First-principles data

1. Y2Sc3AlN6 (space group Cm): PBEsol (remark: doubtful: the gap is so narrow that the bands may be inverted) hole mass (harmonic mean over directions) 0.575 m_e
2. Li3AlGa2O6 (space group C2/m): PBE hole mass (harmonic mean over directions) 1.556 m_e
3. beta-H2NiO2, freestanding sheet, 3 layers: LDA hole mass (harmonic mean over directions) 1.125 m_e, largest spin moment on one atom 1.577 μB
4. Ti2CO2 (space group I-4m2): optB88-vdW hole mass (harmonic mean over directions) 3.754 m_e
5. Sc3YAl2N6 (space group C2): PBE hole mass (harmonic mean over directions) 0.605 m_e, shear modulus (Hill average) 101.0 GPa, Young's modulus (Hill average) 251.0 GPa, highest zone-centre vibration of the computed cell 649.5 cm⁻¹, energy of mixing from ScYN2 and ScAlN2 in the C2 structure 63.90 meV/atom
6. Na2InAgH4O4 (space group I-42m): r2SCAN hole mass (harmonic mean over directions) 0.264 m_e
7. SnAl2GeO6 (space group R3): LDA hole mass (harmonic mean over directions) 1.643 m_e
8. NaLi3PbO4 (space group P-1): LDA (remark: doubtful) hole mass (harmonic mean over directions) 2.156 m_e
9. ordered In0.4Al0.6Sb (space group Imm2): rev-vdW-DF2 hole mass (harmonic mean over directions) 0.292 m_e
10. LiO4Cl (space group Cmcm): PBE (remark: doubtful) hole mass (harmonic mean over directions) 4.109 m_e
11. Na2TaNbO6 (space group R3m): mBJ (remark: doubtful) hole mass (harmonic mean over directions) 1.880 m_e
12. LiO4I (space group I41/a), freestanding sheet, 2 layers: PBE+D3(BJ) hole mass (harmonic mean over directions) 2.235 m_e
13. epsilon-InSe, freestanding sheet, 1 layer: rSCAN hole mass (harmonic mean over directions) 3.456 m_e
14. SnGe2SeTe2 (space group P3m1): LAK hole mass (harmonic mean over directions) 0.187 m_e
15. In5GaSe6 (space group Cm): PBE+D3(BJ) hole mass (harmonic mean over directions) 0.121 m_e
16. La2LuYO6 (space group Pm): LDA hole mass (harmonic mean over directions) 3.972 m_e, energy of mixing from La3YO6 and Lu3YO6 in the Pm structure 8.300 meV/atom
17. Mg2Cl3Br (space group P-6m2): PBEsol (remark: doubtful) hole mass (harmonic mean over directions) 2.941 m_e
18. Mg2BeCd2Te5 (space group R3m): PBE hole mass (harmonic mean over directions) 0.322 m_e, shear modulus (Hill average) 13.92 GPa, Young's modulus (Hill average) 37.12 GPa, elastic constant C11 55.37 GPa, elastic constant C12 26.59 GPa
19. Mg8ZnCdO10 (space group C2/m): PBE hole mass (harmonic mean over directions) 2.086 m_e, energy of mixing from Mg4ZnO5 and Mg4CdO5 in the Immm structure 1.848 meV/atom
20. Pb3SnGe2P6 (space group P31m): PBE+D3(BJ) (remark: doubtful: the gap is so narrow that the bands may be inverted) hole mass (harmonic mean over directions) 0.452 m_e
21. KNaBiNbO6 (space group F-43m): PW91 (remark: doubtful) hole mass (harmonic mean over directions) 1.502 m_e
22. In3AsP2 (space group Cmc21): PBE+D3 hole mass (harmonic mean over directions) 0.096 m_e
23. NaAg2Cu3Cl6 (space group P31m): GFN1-xTB (tight binding) (remark: doubtful) hole mass (harmonic mean over directions) 3.619 m_e
24. ZnCdSc4O8 (space group R3m): PBE (remark: doubtful) hole mass (harmonic mean over directions) 2.138 m_e